First-principles data

r²SCAN run on Ti₁₀Hg₇N₆ in P6₃/mmc finished: heat of formation = -1.12 eV atom⁻¹
the study of doping limits (r2SCAN, against HSE06's band edges) run on ErCuOS in R-3m finished: p-type pinning level E_pin − E_VBM = -0.57 eV, n-type doping limit below the CBM = 1.85 eV
r2SCAN+rVV10 run on TiVGa₆ in P4/mmm finished: K0 = 125 GPa
r²SCAN run on ThFe2SiC in Cmcm finished: volume per atom = 14.9 Å^3/atom